Li3InGa in No. 160, neutral In on the Ga site, 35-site supercell
functional: GGA-PBEsol
average outward movement of the atoms coordinating the defect site: 0.039 Å
greatest distance moved by any host atom: 0.092 Å

Sc2InAlN4(11-20) surface in No. 156, t_film = 3.5 Å
functional: HSEsol
electron affinity (EA): 2.4 eV

SnPtSe4 in No. 12, 2D sheet, thickness of 2 layers
functional: DFT-LDA
VBM depth below vacuum: 5.6 eV

Ge3Si5 in No. 156, neutral Ge on the Si site (site 3 of 5), 32-site supercell
functional: GGA-PBEsol
average outward movement of the atoms coordinating the defect site: 0.034 Å
greatest distance moved by any host atom: 0.042 Å

In3Al3P3SbAs2 in No. 157
functional: LAK
remark: doubtful: it includes the strain energy of another functional's geometry
mixing energy relative to InAlPAs and InAlPSb in the P3m1 structure: 3.225 meV per atom

In, (001)-cut slab, film thickness ~7 Å
functional: optB86b-vdW
E_vac − EF: 4.3 eV

In3Al3SbP2As3(10-10) surface in No. 157, t_film = 12.4 Å
functional: GGA-PBEsol
electron affinity (EA): 4.0 eV

Hf3ZnCo2Ga3 in P-6
functional: DFT-LDA
remark: doubtful: it includes the strain energy of another functional's geometry
formation energy: -0.6 eV per atom

Zr2AlC MAX phase in P63/mmc, (11-20) surface, 8.2 Å film
functional: GGA-PBEsol
electronic DOS in a window of about ±0.2 eV centered on the Fermi energy: 0.705 states/eV per atom

PdTaNbSe6 in No. 8
functional: PET-OMAD-S (machine-learned potential)
remark: doubtful: it includes the strain energy of another functional's geometry
formation energy: -0.7 eV per atom

ZnCdS2 in No. 115
functional: GGA-PBE
bulk modulus B0: 61 GPa

HfTiW4 in No. 216, neutral Hf on the W site, 24 atoms per supercell, pure elements as reference
functional: GGA-PBE
defect formation energy: 0.8 eV

CdHg2Te3 in No. 156, As substituting for Te (next to 4 Hg), 1 in every 12 substituted
functional: DFT-LDA
substitution energy E_sub: 0.9 eV

LaYTaNbO8 in No. 3
functional: HSE06@PBE
computed electronic band gap: 5.5 eV

Zn6S5Te in No. 156, Sb substituting for Zn (site 2 of 6), 1 in every 18 substituted
functional: HSE06@PBE
computed maximum gap around the Fermi energy: 1.018 eV
computed highest occupied to lowest unoccupied eigenvalue gap: 1.018 eV
total spin moment ms of the cell: 1 μB
largest single-site spin moment (m_max): 0.261 μB

Mg2AlNbO6 in R3, Ge substituting for Al, 1 in 4
functional: DFT-LDA
substitution energy E_sub: 5.0 eV

SnHfGe2 in R3m, (11-20) surface, 4.3 Å film
functional: GGA-PBE
remark: doubtful: the cells may differ in a second way, such as a distortion that only some of them made, so their differences needn't come from the stated change
electronic DOS in a window of about ±0.2 eV centered on the Fermi energy: 0.552 states/eV per atom

CoTi, (110) film, about 8 Å thick, with Zr for the outermost Ti
functional: PW91
electronic DOS in a window of about ±0.2 eV centered on the Fermi energy: 0.762 states/eV per atom

NiMn(10-10) surface in No. 166, t_film = 7.7 Å
functional: MEAM (force field)
surface energy: 1.7 J m⁻²

TaAl3, (100)-cut slab, film thickness ~8 Å
functional: r2SCAN meta-GGA
electronic DOS in a window of about ±0.2 eV centered on the Fermi energy: 0.476 states/eV per atom

In2ClBr in No. 38
functional: HSE06@PBE
computed electronic band gap: 1.5 eV

Sb2Se2Te in No. 160, 2D sheet, thickness of 2 layers
functional: PBE0@PBE
remark: doubtful
electron affinity (EA): 4.8 eV

Ni in Fm-3m, Zn substituting for Ni, 1 in 27
functional: GGA-PBE
electronic DOS in a window of about ±0.4 eV centered on the Fermi energy: 1.486 states/eV per atom
spin polarization near the Fermi level: -65.81 %
total spin moment ms of the cell: 15.94 μB
largest single-site spin moment (m_max): 0.700 μB

HfSn2S6 in No. 12, 2D sheet, thickness of 2 layers
functional: r2SCAN meta-GGA
VBM depth below vacuum: 6.9 eV

ScBC, (11-20)-cut slab, thickness ≈ 7 Å, Y substituted for the outermost Sc
functional: HSE06 hybrid DFT
computed electronic band gap: 0.0 eV

GeSi2C2Sn in P3m1, neutral H interstitial, 24-atom cell
functional: rVV10
electronic DOS in a window of about ±0.4 eV centered on the Fermi energy: 0.081 states/eV per atom

HfO2 in No. 61, N substituting for O (4-fold site), 1 in every 32 substituted
functional: r2SCAN meta-GGA
total spin moment ms of the cell: 1 μB
largest single-site spin moment (m_max): 0.584 μB

chlorargyrite (AgCl), (001)-oriented surface, t_film = 14.0 Å
functional: HSE06@PBE
VBM depth below vacuum: 6.7 eV
experiment: AgCl (Fm-3m): ionisation energy 6 eV (photoemission threshold)

YScN2(110) surface in No. 123, t_film = 7.1 Å
functional: GGA-PBE
VBM depth below vacuum: 3.2 eV

Hf3Zr2TiC3N3 in No. 157
functional: GGA-PBE
electronic DOS in a window of about ±0.4 eV centered on the Fermi energy: 0.330 states/eV per atom

thortveitite-type In2Si2O7, neutral O vacancy defect (site 1 of 3), 33-site supercell
functional: HSE06@PBE
computed maximum gap around the Fermi energy: 3.402 eV
computed highest occupied to lowest unoccupied eigenvalue gap: 3.402 eV

Rh in Fm-3m
functional: LAK
electronic DOS in a window of about ±0.4 eV centered on the Fermi energy: 1.477 states/eV per atom